Sn3GeN2Br2, 2D sheet
functional: PBE
mixing enthalpy ΔH_mix with respect to Sn2NBr and Ge2NBr in the same 2D structure: 3.836 meV per atom